Simulation summary

| Formula | Space group | Case | Method | Remark | Substitution energy [eV] |
|---|---|---|---|---|---|
| Cd2O6SbY | R3, rhombohedral | Sb-site Mo (MoSb), sublattice concentration 1/4 | r2SCAN+D3(BJ)-ATM | - | -0.57 |
| orthorhombic SrSnO3 | Pnma | K substituting for Sr, 1 in 8 | BLYP | doubtful: it includes the strain energy of another functional's geometry | 4.87 |
| CsRbTe | P4/nmm | Se substituting for Te, 1 in 8 | PBEsol | - | -0.13 |
| IGZO (InGaZnO4) | R3m, rhombohedral | In-site Cd (CdIn), sublattice concentration 1/4 | AM05 | doubtful: it includes the strain energy of another functional's geometry | 2.75 |
| magnesium pyrosulfate (MgS2O7) | P-1, triclinic | S-site vanadium (4-fold site), sublattice concentration 1/8 | r²SCAN | - | -1.41 |
| full-Heusler Co2FeGa | - | Fe-site Cd (CdFe), sublattice concentration 1/8 | PET-OMat-S (machine-learned potential) | - | 1.61 |
| Y2CuGa | P4/mmm | Hg substituting for Ga, 1 in 8 | PBEsol | - | 0.20 |
| Ga2Sn3Sr3 | P2_1/m, monoclinic | Sn-site Zn (ZnSn) (9-fold site), sublattice concentration 1/12 | PBEsol | - | 0.78 |
| SrTaNO2 | P4mm | P substituting for N, 1 in 6 | r2SCAN+rVV10 | - | 2.43 |
| Cd2HgSe3 | Imm2, orthorhombic | Hg-site Li (LiHg), sublattice concentration 1/5 | r²SCAN | doubtful | -1.03 |
| In7GaAs4Sb4 | Pm | P substituting for As (site 4 of 4), 1 in 8 | r²SCAN | - | 0.09 |
| Au2CoCuSn4 | P2/m, monoclinic | Cu-site Pt (PtCu), sublattice concentration 1/4 | PBEsol | - | -0.98 |
| Ir6Sc5Sn | C2/m, monoclinic | Sc-site Ti (TiSc) (site 2 of 3), sublattice concentration 1/10 | r²SCAN | - | 0.47 |
| B3Co7 | P6_3mc, hexagonal | Co-site Mn (MnCo) (site 1 of 3), sublattice concentration 1/28 | PBEsol | - | -0.04 |
| Z phase (CrNNb) | - | N-site Se (SeN), sublattice concentration 1/8 | PBEsol | - | 4.54 |
| AgGaSe4Zn2 | I-42m, tetragonal | Se-site Cl (ClSe), sublattice concentration 1/16 | vdW-DF-C09 | doubtful: it includes the strain energy of another functional's geometry | 0.55 |
| Al4Ir3Rh | I4/mmm, tetragonal | Al-site Pb (PbAl), sublattice concentration 1/16 | PBEsol | - | 4.40 |
| magnesium aluminate spinel | Fd-3m, cubic | Mg-site In (InMg), sublattice concentration 1/8 | SevenNet-l3i5 (machine-learned potential) | - | 4.87 |
| kusachiite (copper bismuth oxide) | - | Bi-site Mo (MoBi), sublattice concentration 1/8 | r2SCAN+rVV10 | not the ground state | 0.03 |
| LaYAuSi3 | Fmmm | Cu substituting for Au, 1 in 4 | HSE06 | - | 0.47 |
| γ-InSe | R3m | Ga substituting for Se (site 2 of 2), 1 in 14 | r2SCAN+D3(BJ) | - | 3.29 |
| Co2SiY5 | Fmmm, orthorhombic | Co-site Zn (ZnCo) (site 1 of 2), sublattice concentration 1/8 | MACE-MPA-0 (machine-learned potential) | doubtful: it relaxed to a cell whose proportions differ from the given one's by over 8% | -0.09 |
| Cu4Pd | C2/m, monoclinic | Pd-site Ni (NiPd), sublattice concentration 1/6 | MACE-MPA-0 (machine-learned potential) | - | 0.48 |
| wurtzite-stannite Cu2MgSe4Si | - | Si-site Cd (CdSi), sublattice concentration 1/4 | r²SCAN | - | 0.90 |